DFT results

crystal  system  functional  remark  result
parallel bilayer of Sb2Te3 sliding from AbCaB CaBcA to AbCaB AbCaB stacking  atomic planes listed from the bottom, A/B/C for anions and a/b/c for cations  DFT-LDA  not checked against measurements  lattice const. (fixed to the 1L value) 4.208 angstrom; sliding barrier (out of AbCaB CaBcA stacking) 87.92 meV per unit cell; sliding barrier per area (out of AbCaB CaBcA stacking) 5.733 meV/Å²; sliding barrier (out of AbCaB AbCaB stacking) 12.34 meV per unit cell; peak interlayer shear stress (out of AbCaB CaBcA stacking) 1037 MPa
gas-phase ion-pair formation e⁻ + CoFCl(tmeda) → CoFCl⁻ + tmeda⁺ + e⁻  tmeda: tetramethylethylenediamine  PBE0-D3(BJ)//ωB97X-D3(BJ)  not checked against measurements  thermodynamic threshold energy at 0 K 6.86 eV
hydroxylated monoclinic HfO2(-111), with 2.3 terminal OH and 2.3 bridging OH per nm², after 3.1 exchanges per nm² of OH for Cl  one impact of a neutral 25 eV Ar atom, incident along the normal, aimed at a point 0.1 Å from the highest Hf atom, on a line that passes 1.87 Å from O at the top and 0.10 Å from Hf 1.0 Å below the top, slab at 0 K, depths below the host's highest atom, negative above it  r2SCAN molecular dynamics  the total energy wasn't well conserved; one trajectory, not a mean  Ek(slab) after 36.8 fs 9.20 eV; Ek(slab) after 47 fs 11.46 eV; Ek(slab) after 56 fs 10.17 eV; Ek(slab) after 65 fs 8.95 eV; Ek(slab) after 74 fs 8.18 eV; Ek(slab) after 114.5 fs 4.69 eV
o-Hf₀.₅Zr₀.₅O₂(100) on a-SiO₂  Zr atom (bonded to 1 N at 2.02 Å and 7 O at 2.12 to 2.54 Å; bonded to the added N; 1.4 Å into the orthorhombic Hf0.5Zr0.5O2 from the interface) at an O vacancy with added N (charge +1; 0.6 Å into the orthorhombic Hf0.5Zr0.5O2 from the interface) in a stack  r2SCAN ΔSCF on HSE06 geometries  atoms' shifts narrowly missed their lab check; one small model of the interface; the alloy is an ordered stand-in; includes a wider rearrangement of the stack  Zr 3d core-level shift (CLS) referenced to the same atom in the defect-free cell 0.05 eV